Calculated properties

| Compound | Space group | System | Method | Remark | Result | measured |
|---|---|---|---|---|---|---|
| pristine TiN(100) | - | reaction [C4H10O3P]* + Ru(tmm)(CO)3 → [C4H10O3P]Ru(tmm)(CO)2* + CO (Ru(tmm)(CO)3 = tricarbonyl(trimethylenemethane)ruthenium) at a full inhibitor layer of butylphosphonic acid (bound by BuPO3H2 → PC4H10O3* + ½ H2; 5.6 per nm²), less one molecule per cell,, supercell area of 1.78 nm² | r²SCAN+rVV10 | not checked against measurements; from a constrained structure, not a true saddle | apparent activation energy relative to the separated reactants 3.49 eV; activation energy from the adsorbed state 4.02 eV | - |
| gas-phase IrBr⁺ production via e⁻ + IrBr(CO) → IrBr⁺ + CO + 2e⁻ | - | - | r²SCAN-D4//ωB97X-D3(BJ) | not checked against measurements | minimum energy thermochemically required for the reaction at 0 K 11.68 eV | - |
| AlMeCl2 adsorbed on bare W(110) | - | coverage 0.88 per nm², intact | vdW-DF2 | the same calculation in r2SCAN+rVV10 missed its lab check; counts from the monomer, though the vapour can be largely dimers; at best metastable, as a reacted form is lower in r2SCAN+rVV10 | adsorption energy (negative if bound) -1.57 eV | - |
| B19 RhMo | - | - | PBEsol | not checked against measurements; the lattice has imaginary phonons at 295 K in one or more functionals | ρ₀λ product along a (constant mean free path approximation) 6.48 ×10⁻¹⁶ Ω m²; b-axis ρ₀λ figure of merit in the constant-mean-free-path approximation 5.29 ×10⁻¹⁶ Ω m²; ρ₀λ product along c (constant mean free path approximation) 7.57 ×10⁻¹⁶ Ω m²; direction-averaged ρ₀λ product (constant mean free path approximation) 6.31 ×10⁻¹⁶ Ω m² | - |
| tetragonal P42/nmc Hf0.5Zr0.5O2 with Sc substituting 6.25% of the cation sites and charge-compensating vacancies on 1.56% of the O sites | - | 0% biaxial strain relative to the polar phase's (111) plane, lowest-energy orientation for this phase, one Hf15Zr15Sc2O63 SQS cell | r²SCAN+rVV10 | - | effective coordination number of Sc 6.3; mean bond length of scandium atoms 2.148 Å; effective coordination number of Hf 6.6; mean bond length of hafnium atoms 2.134 Å; effective coordination number of Zr 6.7; mean bond length of zirconium atoms 2.158 Å | - |
| O-vacancy defect near the interface between Al2O3 and Al0.25Ga0.75N(0001) | - | 2.9 Å inside the a-Al2O3 layer, measured from interface 2 with the N-face (000-1) of Al0.25Ga0.75N, site bonded to 3 Al atoms, with the Fermi level at the Al0.25Ga0.75N VBM and the O2 molecule as the chemical-potential reference | HSE06 | one site in one model; includes a wider rearrangement of the stack; a lower structure may be missing; not checked against measurements | E_form(q = +2) 1.78 eV | - |
| a free-standing (111) film of 5 cation layers cut from monoclinic (P21/c) HfO2 | - | 1×2 cell, bare | PBEsol on r²SCAN+rVV10 geometries | not checked against measurements | γ_surf (mean of both faces) 1.4 J m-2; energy above the bulk monoclinic (P21/c) polymorph 424.9 meV per cation; unsigned vacuum potential jump ΔV_vac between opposite faces 0.00 eV | - |
| initially bare Si0.5Ge0.5(100), with buckled dimers (p(2×2)), after adsorbing 1.6 HF per nm² | - | 1.23 nm² cell | r²SCAN+rVV10 | from a provisional projection; one random arrangement of the alloy | average ICOHP of the F-Si bonds for added F coordinated to 1 Si -7.93 eV; mean ICOBI per F–Si bond, added F with 1 Si neighbors 0.65 | - |
| gas-phase dissociation HfCp2(OMe)2 → HfCp(OMe)2 + Cp | - | - | r²SCAN-D4//ωB97X-D3(BJ) | not checked against measurements | 0 K bond dissociation energy 3.45 eV | - |
| m-ZrO2 | - | Zr-site As (As_Zr), charge 0, spin 1/2, about C1 symmetry, nucleus: O with 1 As at 2.15 Å and 3 Zr at 2.18 to 2.33 Å, 2.15 Å from the atom with the most spin | HSE06 | this charge is never the stable one | ¹⁷O principal hyperfine coupling constant (smallest in magnitude) -31.2 MHz; ¹⁷O A-tensor eigenvalue of intermediate magnitude -31.3 MHz; oxygen-17 hyperfine interaction tensor eigenvalue farthest from zero -116 MHz; core-polarization contribution to the ¹⁷O isotropic hyperfine coupling constant 23.7 MHz | - |
| aqueous conversion of [Cu(HSO4)(H2O)3] (distorted seesaw, singlet, ligand bound by 1 sulfuryl O, protonated at sulfuryl O) to [Cu(HSO4)(H2O)2] (T-shaped, singlet, ligand bound by 1 sulfuryl O, protonated at sulfuryl O) | - | balanced by liquid water; ligand, in any protonation state: sulfate | r²SCAN-D4/SMD//B3LYP-D4 with no outer waters | not checked against measurements | standard Gibbs free energy change at 25 °C 1.4 kJ mol⁻¹ | - |
| non-crystalline InGaZnO4 formed by cooling at 3 kelvin per picosecond | - | O atom (bonded to 2 In, 1 Ga and 1 Zn; to 1 In, 1 Ga and 1 Zn without the defect; 3.27 Å from the defect) at interstitial H (charge +1; as a hydroxyl; nearest metals Zn at 2.4 Å, In at 2.7 Å, Zn at 2.9 Å, Ga at 3.0 Å and Zn at 3.0 Å) | LAK on r²SCAN geometries | such values missed their lab check; a learned potential made the glass; includes a lasting rearrangement of the glass | ¹⁷O quadrupole coupling constant (C_Q) 3.60 MHz | - |
| the reaction Al(CH3)ClI* → AlClI* + CH3* on Al-terminated θ-CuAl2(001) | - | - | rev-vdW-DF2 | this method puts whole depositions too far uphill | energy change of the surface reaction, each species adsorbed on its own 0.23 eV | - |
| cleavage of hydrogen from surface-bound CH2, with CH and H both staying adsorbed, on tetragonal MoSi2(112) terminated by silicon | - | - | harmonic transition-state theory on RPBE//rev-vdW-DF2 | the surface itself rearranges | lg(k_rev/s⁻¹) at 300 °C, site-normalised, unit coverages 3.9 | - |
| wurtzite Al0.83Sc0.17N doped with 33.3% Ga on the cation sites | - | fully relaxed, one Al24Ga16Sc8N48 SQS, uniform switching through the layered hexagonal (P6_3/mmc) structure | PBEsol | not checked against measurements | ΔEsw (switching barrier) 216.1 meV per formula unit; ΔE(reversed − initial), same dopant site occupancy 1.6 meV per formula unit | - |
| amorphous In-Ga-Zn-O (In:Ga:Zn = 3:1:2) | - | O atom (bonded to 1 In, 1 Ga and 2 Zn; 2.78 Å from the defect) at an O vacancy (charge 0; the missing O was bonded to 1 In and 3 Zn; nearest metals In at 1.7 Å, Zn at 2.0 Å, Zn at 2.3 Å, Zn at 2.5 Å and Zn at 3.4 Å) | HSE06 on r²SCAN geometries | such values missed their lab check; a learned potential made the glass; it may ionize in a larger cell | ¹⁷O quadrupole coupling constant (C_Q) 2.88 MHz | - |
| displacement of H2O from [Fe(H2O)6]³⁺ by NH3 to form [Fe(NH3)(H2O)5]³⁺ in aqueous solution | - | - | ωB97M-V/C-PCM//B3LYP-D4 with no outer waters | the same calculation in ωB97M-V/SMD missed its lab check | log10 K_assoc at T = 25 °C 8.6 | - |
| bare Co(0001) slab | - | Cl atom (in ClSi; bonded to Si) of reacted Si2Cl6 (split into Cl3Si2 (on Co) and 3 × Cl (on Co)), coverage = 1.19/nm2 | r²SCAN+rVV10 | other products may be lower | Cl-Si bond distance 2.04 Å; height above the topmost non-hydrogen atom of the adsorbate-free surface 3.7 Å | - |
| gas-phase dissociative electron attachment e⁻ + Zn(NHtBu)2 → Zn(NHtBu) + NHtBu⁻ | - | - | PBE0-D3(BJ)//ωB97X-D3(BJ) | not checked against measurements | minimum energy thermochemically required for the reaction at 0 K 2.65 eV | - |
| gas-phase reaction SeH(NEtMe) → SeH + NEtMe | - | - | a collision-limit estimate on r²SCAN-D4//PBE0-D3(BJ) | not checked against measurements | upper bound on log10(k∞/s⁻¹) at 200 °C -1.6; upper bound on log10(k∞/s⁻¹) at 300 °C 1.8; upper bound on log10(k∞/s⁻¹) at 400 °C 4.2 | - |
| I2 adsorbed on the hydroxylated α-Al2O3 (0001) surface (15.3 bridging OH nm⁻²) | - | molecularly adsorbed at 0.73 per nm² | HSE06-D3//r²SCAN+rVV10 | not checked against measurements | adsorption energy (negative if bound) -0.87 eV | - |
| V_O in a-In-Ga-Zn-O (In:Ga:Zn = 3:1:1) | - | structure 2, 168 atoms per cell, EF = EC, μ = ½E(O2) | HSE06 (relaxed in HSE06) | a learned potential made the glass; not checked against measurements | formation energy of the most favorable site in the +2 charge state 0.98 eV; formation energy of the most favorable site in the 0 charge state 2.59 eV | - |
| the reaction H2* → 2 H* on Rh(111) precovered with 7.0 Cl per nm² | - | 1.01 nm² cell | rev-vdW-DF2 | this method missed its lab check on clean surfaces' barriers | intrinsic activation energy of the surface step, from the adsorbed reactant 0.19 eV; reverse activation barrier from the separately adsorbed products 0.65 eV; transition-state level on the energy profile, with the gas-phase reactant as zero 0.17 eV | - |
| isolated neutral Kr–Kr atom pair | - | lowest-lying state found, rV(r)/(Z_1Z_2) in atomic units | scalar-relativistic r²SCAN | this method missed its lab check on noble gases' repulsion below 80 eV | Coulomb screening function at an internuclear distance of 0.3 Å 0.133; Coulomb screening function at an internuclear distance of 0.35 Å 0.105; Coulomb screening function at an internuclear distance of 0.4 Å 0.0836; Coulomb screening function at an internuclear distance of 0.45 Å 0.0674; Coulomb screening function at an internuclear distance of 0.5 Å 0.0558; Coulomb screening function at an internuclear distance of 0.6 Å 0.0369 | - |
| adsorbed CH3CH(CH3)CH3 on ε-TaN(10-11) (N termination) | - | - | rev-vdW-DF2 | - | minimum adsorbate–surface C–Ta distance 2.67 Å; minimum adsorbate–surface H–Ta distance 2.22 Å; carbon–carbon bond length in the adsorbate 1.53 Å | - |
| sinoite (Si2N2O) | - | H–H complex (H_i–H_i), q = +1, S = 1/2, approximately C1 symmetry | PBEsol on HSE06 geometries | this charge is never the stable one | integrated spin density summed over all H sites 0.76 electrons; integrated spin density summed over all N sites 0.15 electrons; integrated spin density summed over all O sites 0.08 electrons; integrated spin density summed over all Si sites 0.01 electrons | - |
| aqueous cleavage of the Si-O bond of SiF3-OSi(CH3)3 (a cluster model of a silylated oxide or low-k film) by acid hydrolysis with H3O⁺ | - | 3 additional explicit H₂O, etchant at 1 mol L⁻¹, associative reaction path | ωB97M-V/SMD//B3LYP-D4 | this method missed its lab check | contribution of the gas-phase electronic energy to Δ‡G at T = 25 °C 71.8 kJ mol⁻¹; continuum solvation contribution to the Gibbs energy of activation at 25 °C -75.7 kJ mol⁻¹; ZPE correction to the activation free energy at 25 °C 14.5 kJ mol⁻¹; thermal enthalpy term ΔH‡_therm of the Gibbs energy of activation at 25 °C -7.9 kJ mol⁻¹; −TΔS contribution to ΔG‡ at 25 °C 73.0 kJ mol⁻¹ | - |
| Ga-site-doped InGaZnO4 (R3m, Sb/(Sb + Ga) = 4 at.%, N_Sb = 4.9×10²⁰ cm⁻³) | - | periodically doped crystal, Ga and Zn segregated by layer, neutral dopants, cell held at the pristine r2SCAN size and shape, no spin-orbit interaction | r2SCAN | not checked against measurements | doped-to-undoped conduction band velocity ratio at the filling level for one electron per dopant, corrected for supercell band folding 0.89; unfolded conduction-band spectral weight at the Fermi level expected for one electron per dopant 78 %; Sb character of the conduction band at the Fermi level corresponding to one electron per dopant 4.0 %; CB weight on replaced host atom (undoped, at EF for n = N_dopant) 0.6 % | - |
| O-site N near the a-HfO2/a-In3GaZn2O8 interface | - | 6.4 Å from interface 1 on the amorphous In3GaZn2O8 side | HISS | one site in one model; the glass itself may hold the carrier; includes a wider rearrangement of the stack; the same calculation in HSE06 missed its lab check | (+2/0) charge transition level above the a-In3GaZn2O8 VBM 2.48 eV; (+2/-1) charge transition level above the a-In3GaZn2O8 VBM 2.45 eV | - |
| S⁻ formation from gas-phase OsS by electron attachment with loss of atomic Os | - | - | PBE0-D3(BJ)//ωB97X-D3(BJ) | not checked against measurements; includes a large, rough spin-orbit shift | minimum energy thermochemically required for the reaction at 0 K 2.11 eV | - |
| Ni2Si | Pnma | (012) surface, outer planes as cut: Ni/Ni/Ni/Ni at depths of 0.0/0.1/0.5/0.6 Å, axes: 5.0 × 3.7 × 7.0 Å | optB88-vdW//rev-vdW-DF2 | not checked against measurements | work function Φ 4.9 eV | Ni2Si (Pnma): work function = 4.79 eV (polycrystal) |
| cleavage of iodine from surface-bound SiF2I2, with SiF2I and I both staying adsorbed, on tetragonal WSi2(112) terminated by silicon | - | - | harmonic transition-state theory on rev-vdW-DF2 | this method missed its lab check on barriers | log₁₀ of the forward rate constant kf (s⁻¹) at 200 °C 10.6; log₁₀ of the forward rate constant kf (s⁻¹) at 300 °C 11.0; log₁₀ of the forward rate constant kf (s⁻¹) at 400 °C 11.2; lg(k_rev/s⁻¹) at 300 °C, site-normalised, unit coverages -2.3; base-10 logarithm of the reactive sticking coefficient at 300 °C -1.6 | - |